{"formula": "VTiSb", "sg": "Pnma", "xc": "r²SCAN", "ΔEf [eV per atom]": -0.39}
{"formula": "Sc4FeCu3O9", "sg": "P-6m2", "xc": "r2SCAN+U", "density ρ [g/cc]": 4.49, "signed distance to the hull of all other phases (positive above) [meV/atom]": 16}
{"formula": "magnesium sulfate (MgSO4)", "sg": "Cmcm", "xc": "derived from diffusion Monte Carlo on cohesion (with LDA's fixed nodes) and from the RPA on formation and cohesion (on r2SCAN's orbitals)", "RPA underestimation of the cohesive energy [eV per atom]": 0.29}
{"formula": "Co3Fe5", "sg": "Im-3m", "xc": "r²SCAN", "maximum local magnetic moment [Bohr magnetons]": 2.96, "magnetization [T]": 2.43, "absolute DOS spin polarization at EF [%]": 9, "magnetic energy difference ΔE = E_other − EFM (lowest-energy other order) [meV per magnetic atom]": 219}